[HSE06] H-decorated V_O near the interface between the (001) face of monoclinic HfO2 and amorphous SiO2, 0.6 Å into the a-SiO2 from interface 1 (remark: one site in one model): spin-only total magnetic moment of the supercell, charge state +1 = 0.00 Bohr magnetons, shortest interatomic distance from the H atom to a bonded neighbour, Si, charge state +1 = 1.514 Å, net atomic charge on the H atom from IAO population analysis, charge state +1 = -0.24 e
[HSE06] an O vacancy near the interface of Al2O3 on As-terminated In0.5Ga0.5As(001), 1.8 Å into the amorphous Al2O3 from interface 1, the upper As-terminated (001) face of In0.5Ga0.5As against Al2O3, at a site bonded to 4 Al (remark: one site in one model): spin-only total magnetic moment of the supercell, charge state -2 = 0.00 Bohr magnetons, shortest Al-Al distance across the vacancy in charge state -2 = 2.47 Å
[HSE06] regular O atom (as a self-trapping site) near the interface of amorphous HfO2 on amorphous InGaZn4O7, 3.6 Å from interface 2 in a-HfO2, coordinated by 3 Hf (remark: one site in one model): spin-only total magnetic moment of the supercell, charge state +2 = 0.00 Bohr magnetons
[HSE06] N on Si's site with added H near the interface of nitrided SiO2 on Si(001), 4.2 Å into the Si from interface 1 (remark: one site in one model): spin-only total magnetic moment of the supercell, charge state 0 = 0.00 Bohr magnetons
[HSE06] interstitial O at the interfaces of SiO2 with both polar surfaces of 4H-SiC, Si-face 4H-SiC(0001)/SiO2 interface 1, 0.3 Å on the 4H-SiC side, 1 C + 1 Si coordination for charge 0, 2 Si coordination for charge -2 (remark: one site in one model): spin-only total magnetic moment of the supercell, charge state 0 = 0.00 Bohr magnetons, shortest interatomic distance from the O atom to a bonded neighbour, C, charge state 0 = 1.438 Å, net atomic charge on the O atom from IAO population analysis, charge state 0 = -0.65 e
[HSE06] an N vacancy with added F near the interface of pseudomorphic Al0.25Ga0.75N on GaN(0001), 1.6 Å into the Al0.25Ga0.75N from interface 2, the N face, (000-1), of GaN against Al0.25Ga0.75N (remark: one site in one model): spin-only total magnetic moment of the supercell, charge state 0 = 0.00 Bohr magnetons, shortest interatomic distance from the F atom to a bonded neighbour, Al, charge state 0 = 1.742 Å, net atomic charge on the F atom from IAO population analysis, charge state 0 = -0.48 e
[HSE06] (V_O + N) complex near the interface of La-doped HfO2/SiO2 on Si(001), 0.2 Å on the HfO2 side of interface 2, the first interface of SiO2 with HfO2 (remark: one site in one model): spin-only total magnetic moment of the supercell, charge state -1 = 0.00 Bohr magnetons, shortest interatomic distance from the N atom to a bonded neighbour, Si, charge state -1 = 1.642 Å, net atomic charge on the N atom from IAO population analysis, charge state -1 = -0.94 e
[HSE06] interface-adjacent H interstitial in the Al2SiO5/GaN(0001) heterostructure, 2.5 Å into the amorphous Al2SiO5 from interface 1, the Ga face, (0001), of GaN against Al2SiO5, bonded to 1 O at charge +1, bonded to 1 Al + 1 Si at charge -1 (remark: one site in one model): spin-only total magnetic moment of the supercell, charge state 0 = 1 Bohr magnetons, net atomic charge on the H atom from IAO population analysis, charge state 0 = 0.04 e, largest Hirshfeld atomic magnetic moment, on H, in charge state 0 = 0.55 Bohr magnetons
[HSE06] •N≡Ga3 dangling bond with an added Cl, near the interface of Si3N4 on polar-face Al0.25Ga0.75N, 1.0 Å deep in Al0.25Ga0.75N, interface 2, N-face (000-1) Al0.25Ga0.75N/Si3N4 (remark: one site in one model; the passivant also bonds to other atoms): spin-only total magnetic moment of the supercell, charge state +1 = 1 Bohr magnetons, shortest interatomic distance from the Cl atom to a bonded neighbour, N, charge state +1 = 1.728 Å, net atomic charge on the Cl atom from IAO population analysis, charge state +1 = 0.34 e, largest Hirshfeld atomic magnetic moment, on N, in charge state +1 = 0.68 Bohr magnetons
[HSE06] missing silicon atom near the interface of pseudomorphic Si0.5Ge0.5 on Si(001), 2.1 Å into Si0.5Ge0.5 from interface 1, local environment 1 Ge + 3 Si (remark: one site in one model): spin-only total magnetic moment of the supercell, charge state -1 = 1 Bohr magnetons, shortest Si-Si distance across the vacancy in charge state -1 = 2.70 Å, largest Hirshfeld atomic magnetic moment, on Si, in charge state -1 = 0.25 Bohr magnetons
[HSE06] a Si dangling bond (backed by three N) with Al in place of the Si near the interface of Si3N4 on the polar faces of GaN, 1.0 Å into the amorphous Si3N4 from interface 2, the N face, (000-1), of GaN against Si3N4 (remark: one site in one model): spin-only total magnetic moment of the supercell, charge state 0 = 0.00 Bohr magnetons, shortest interatomic distance from the Al atom to a bonded neighbour, N, charge state 0 = 1.850 Å, net atomic charge on the Al atom from IAO population analysis, charge state 0 = 1.13 e
[HSE06] interstitial H near the interface of non-crystalline SiO2 on β-Ga2O3(010), within amorphous SiO2, 1.6 Å off interface 2, attached to 1 O in charge state q = +1, to 1 Ga in charge state q = -1 (remark: one site in one model; its depth differs with its charge): spin-only total magnetic moment of the supercell, charge state -1 = 0.00 Bohr magnetons, shortest interatomic distance from the H atom to a bonded neighbour, Ga, charge state -1 = 1.535 Å, net atomic charge on the H atom from IAO population analysis, charge state -1 = -0.12 e
[HSE06] hydrogen interstitial close to the amorphous ZrO2/amorphous Al2O3 interface, within amorphous ZrO2, 4.2 Å off interface 2, attached to 1 O in charge state q = +1, to 2 Zr in charge state q = -2 (remark: one site in one model): spin-only total magnetic moment of the supercell, charge state -2 = 1 Bohr magnetons, shortest interatomic distance from the H atom to a bonded neighbour, Zr, charge state -2 = 1.978 Å, net atomic charge on the H atom from IAO population analysis, charge state -2 = -0.28 e, largest Hirshfeld atomic magnetic moment, on Zr, in charge state -2 = 0.42 Bohr magnetons
[HSE06] Si vacancy near the Si4O5N2/Si(001) interface, 5.1 Å into Si from interface 1, 4-fold Si-coordinated site (remark: one site in one model): spin-only total magnetic moment of the supercell, charge state 0 = 0.00 Bohr magnetons, shortest Si-Si distance across the vacancy in charge state 0 = 2.61 Å
[HSE06] interface-adjacent H interstitial in the SiO2/GaN(1-100) heterostructure, within amorphous SiO2, 0.1 Å off interface 1, attached to 1 O in charge state q = +1, to 1 Si in charge state q = -1 (remark: one site in one model): spin-only total magnetic moment of the supercell, charge state -1 = 0.00 Bohr magnetons, shortest interatomic distance from the H atom to a bonded neighbour, Si, charge state -1 = 1.438 Å, net atomic charge on the H atom from IAO population analysis, charge state -1 = -0.15 e
[r²SCAN+rVV10] one Br atom on free-standing graphene with a divacancy, where it lands (remark: the spin state depends on the k-mesh): total m_spin = 0.00 Bohr magnetons
[RPBE-D3(0) on r²SCAN+rVV10 geometries] one F atom on suspended monolayer hexagonal BN with a 21.8° tilt boundary composed of pentagon and heptagon rings that has N–N bonds, from-above landing site, relaxed defect with distinguishable upper and lower sides: total m_spin = 1 Bohr magnetons
[HSE06] missing nitrogen atom near the interface of Al0.5Ga0.5N coherently grown on GaN(0001), d = 6.0 Å into Al0.5Ga0.5N from interface 1, (0001) Ga-face of GaN abutting Al0.5Ga0.5N, NN: 2 Al + 2 Ga (remark: one site in one model): spin-only total magnetic moment of the supercell, charge state +2 = 1 Bohr magnetons, shortest Ga-Ga distance across the vacancy in charge state +2 = 3.49 Å, largest Hirshfeld atomic magnetic moment, on Ga, in charge state +2 = 0.17 Bohr magnetons
[HSE06] an O vacancy near the interface of SiO2 on the polar faces of Al0.25Ga0.75N, 1.4 Å into the amorphous SiO2 from interface 1, the metal face, (0001), of Al0.25Ga0.75N against SiO2, at a site bonded to 1 Ga + 2 Si (remark: one site in one model): spin-only total magnetic moment of the supercell, charge state +2 = 0.00 Bohr magnetons, shortest Si–Ga separation across the vacancy, charge state +2 = 4.00 Å
[HSE06] O interstitial defect in the vicinity of the orthorhombic Hf0.5Zr0.5O2(100)/a-SiO2 interface, distance to interface 1 = 4.4 Å, in a-SiO2, CN(Si) = 2 at q = 0, CN(Si) = 2 at q = -2 (remark: one site in one model; the defect moves or rebonds away from this site): spin-only total magnetic moment of the supercell, charge state -1 = 1 Bohr magnetons, shortest interatomic distance from the O atom to a bonded neighbour, Si, charge state -1 = 1.564 Å, net atomic charge on the O atom from IAO population analysis, charge state -1 = -0.93 e, largest Hirshfeld atomic magnetic moment, on O, in charge state -1 = 0.87 Bohr magnetons
[HSE06] hydrogen interstitial close to the amorphous Al2O3/amorphous Si3N4 interface, distance to interface 2 = 4.0 Å, in a-Si3N4, CN(N) = 1 at q = +1, CN(N) = 1 at q = -1 (remark: one site in one model; the H stays a proton, with its electrons on the stack's own atoms): spin-only total magnetic moment of the supercell, charge state 0 = 1 Bohr magnetons, shortest interatomic distance from the H atom to a bonded neighbour, N, charge state 0 = 1.013 Å, net atomic charge on the H atom from IAO population analysis, charge state 0 = 0.31 e, largest Hirshfeld atomic magnetic moment, on N, in charge state 0 = 0.71 Bohr magnetons
[HSE06] N on O's site with added H near the interface of amorphous Al2O3 on amorphous InGaZn4O7, 6.4 Å into the amorphous InGaZn4O7 from interface 1 (remark: one site in one model): spin-only total magnetic moment of the supercell, charge state +5 = 1 Bohr magnetons, largest Hirshfeld atomic magnetic moment, on N, in charge state +5 = 0.60 Bohr magnetons
[HSE06] near-interface N_O in an a-SiO2/a-InGaZnO4 stack, z = 3.0 Å into a-InGaZnO4 (z = 0 at interface 1), bonding neighbors: 1 Ga, 1 In, 2 Zn (remark: one site in one model): spin-only total magnetic moment of the supercell, charge state +5 = 0.00 Bohr magnetons, shortest interatomic distance from the N atom to a bonded neighbour, O, charge state +5 = 1.218 Å, net atomic charge on the N atom from IAO population analysis, charge state +5 = 0.34 e
[HSE06] a regular Si-Si bond with added H near the interface of SiO2 on Si0.75Ge0.25(001) strained to Si, 1.5 Å into the Si0.75Ge0.25 from interface 1 (remark: one site in one model; the passivant doesn't stay bonded at the defect; the defect moves or rebonds away from this site): spin-only total magnetic moment of the supercell, charge state -1 = 0.00 Bohr magnetons, shortest interatomic distance from the H atom to a bonded neighbour, Ge, charge state -1 = 1.576 Å, net atomic charge on the H atom from IAO population analysis, charge state -1 = -0.03 e